First-principles data

SrNiPtGe (P2/c), 2 + 2 superlattice by r²SCAN -> average bond length from Ni to its 6 closest atoms 2.464 Å, average bond length from Pt to its 6 closest atoms 2.612 Å